Simulation summary

According to r2SCAN+rVV10, the removal of one surface atom as TiBr4(g) on anatase TiO2(001) following replacement of oxygen by bromine on the bare surface, 3.1 O/nm² removed and 2 Br added per O (1.28 nm² cell) (remark: not checked against measurements; a rebuilt layer, which a real surface needn't reach; an upper bound; the starting surface has a lower form) has an E_removal (easiest site found, any ligands from the surface) of 3.53 eV.

According to RPBE//r2SCAN+rVV10, the removal of one surface atom as LaBr3(g) on rearranged form of hydroxylated hexagonal La2O3(0001), with OH, after replacing 5.0 OH per nm² by Br (1.20 nm² cell) (remark: not checked against measurements; a rebuilt layer, which a real surface needn't reach; an upper bound) has an E_removal (easiest site found, any ligands from the surface) of 3.37 eV.

According to rev-vdW-DF2//r2SCAN+rVV10, the removal of one surface atom as TiF4(g) on clean TiO2-terminated tetragonal SrTiO3(001) surface after substitution of 9.9 O nm⁻² by 2 F each (1.21 nm² cell) (remark: not checked against measurements; a rebuilt layer, which a real surface needn't reach; an upper bound; the slab may be too thin) has an E_removal (easiest site found, any ligands from the surface) of 3.11 eV.

At the rev-vdW-DF2//r2SCAN+rVV10 level, the removal of one surface atom as CF4(g) on diamond(111), with one H on each top C atom, after replacing 9.1 H per nm² by F (0.88 nm² cell) (remark: not checked against measurements; an upper bound) shows an E_removal (easiest site found, any ligands from the surface) of 8.62 eV.

According to r2SCAN+rVV10, the removal of one surface atom as NH3(g) on β-Si3N4(0001) with 6.0 OH and 6.0 NH per nm², after adsorbing 4.0 HF per nm² (1.50 nm² cell) (remark: not checked against measurements; a rebuilt layer, which a real surface needn't reach; an upper bound; the starting surface has a lower form) has an E_removal (easiest site found, any ligands from the surface) of 0.53 eV.

According to r2SCAN+rVV10, the removal of one surface atom as ZrCl4(g) on ZrN (100) surface, bare before adsorption, with 7.2 × 10¹⁴ Cl atoms/cm² adsorbed (0.84 nm² cell) (remark: not checked against measurements; an upper bound) has an E_removal (easiest site found, any ligands from the surface) of 4.88 eV.

According to rev-vdW-DF2//r2SCAN+rVV10, the removal of one surface atom as GeH2(g) on Ge(111), with one H on each top Ge atom, after adsorbing 6.4 H per nm² (1.25 nm² cell) (remark: not checked against measurements; a rebuilt layer, which a real surface needn't reach; an upper bound) has an E_removal (easiest site found, any ligands from the surface) of 2.10 eV.

According to r2SCAN+rVV10, the removal of one surface atom as Pd(g) on initially bare Pd(111), after adsorbing 15.3 O per nm² (0.79 nm² cell) (remark: not checked against measurements; a rebuilt layer, which a real surface needn't reach; an upper bound; its electronic state is in doubt; r2SCAN+rVV10's magnetism here may be an artefact) has an E_removal (easiest site found, any ligands from the surface) of 5.21 eV.

According to RPBE//r2SCAN+rVV10, the removal of one surface atom as SiH(g) on initially bare Si0.5Ge0.5(100), with buckled dimers (p(2×2)), after adsorbing 4.9 H per nm² (1.23 nm² cell) (remark: not checked against measurements; an upper bound; one random arrangement of the alloy) has an E_removal (easiest site found, any ligands from the surface) of 5.21 eV.

According to HSE06//r2SCAN+rVV10, the removal of one surface atom as Ga(g) on GaAs (110) surface, bare before adsorption, with 2.2 × 10¹⁴ O atoms/cm² adsorbed (1.35 nm² cell) (remark: not checked against measurements; a rebuilt layer, which a real surface needn't reach; an upper bound) has an E_removal (easiest site found, any ligands from the surface) of 6.25 eV.

At the r2SCAN+rVV10 level, the removal of one surface atom as SiI(g) on I-adsorbed Si(111) (θ = 1.3 I/nm², clean starting surface: 2×2 with adatoms and rest atoms) (1.53 nm² cell) (remark: not checked against measurements; a rebuilt layer, which a real surface needn't reach; an upper bound; its electronic state is in doubt) shows an E_removal (easiest site found, any ligands from the surface) of 6.40 eV.

At the HSE06//r2SCAN+rVV10 level, the removal of one surface atom as InI3(g) on InP (110) surface, bare before adsorption, with 8.2 × 10¹⁴ I atoms/cm² adsorbed (1.47 nm² cell) (remark: not checked against measurements; a rebuilt layer, which a real surface needn't reach; an upper bound) shows an E_removal (easiest site found, any ligands from the surface) of 0.16 eV.

According to rev-vdW-DF2//r2SCAN+rVV10, the removal of one surface atom as AlBr3(g) on hydroxylated α-Al2O3(0001), with 15.3 bridging OH per nm², after replacing 10.2 OH per nm² by Br (1.37 nm² cell) (remark: not checked against measurements; a rebuilt layer, which a real surface needn't reach; an upper bound) has an E_removal (easiest site found, any ligands from the surface) of 1.08 eV.

According to RPBE//r2SCAN+rVV10, the removal of one surface atom as AgO(g) on O-covered Ag(100) at a coverage of 9.0 O atoms/nm², starting from the clean surface (1.33 nm² cell) (remark: not checked against measurements; a rebuilt layer, which a real surface needn't reach; an upper bound) has an E_removal (easiest site found, any ligands from the surface) of 3.20 eV.

According to rev-vdW-DF2//r2SCAN+rVV10, the removal of one surface atom as W(g) on S-covered W(110) at a coverage of 4.7 S atoms/nm², starting from the clean surface (0.85 nm² cell) (remark: not checked against measurements; an upper bound) has an E_removal (easiest site found, any ligands from the surface) of 9.75 eV.

At the r2SCAN+rVV10 level, the removal of one surface atom as CCl4(g) on 11.2 Cl/nm² adsorbed on the initially bare 4H-SiC (11-20) surface (1.07 nm² cell) (remark: not checked against measurements; a rebuilt layer, which a real surface needn't reach; an upper bound) shows an E_removal (easiest site found, any ligands from the surface) of 8.50 eV.

At the RPBE//r2SCAN+rVV10 level, the removal of one surface atom as AlCl3(g) on AlN(10-10) terminated by one NH2 per top Al and one H per top N, loaded with 8.6 HCl/nm² (0.93 nm² cell) (remark: not checked against measurements; a rebuilt layer, which a real surface needn't reach; an upper bound) shows an E_removal (easiest site found, any ligands from the surface) of 1.46 eV.

At the RPBE//r2SCAN+rVV10 level, the removal of one surface atom as NbBr3(g) on Br-covered Nb(110) at a coverage of 13.0 Br atoms/nm², starting from the clean surface (0.92 nm² cell) (remark: not checked against measurements; a rebuilt layer, which a real surface needn't reach; an upper bound) shows an E_removal (easiest site found, any ligands from the surface) of 0.05 eV.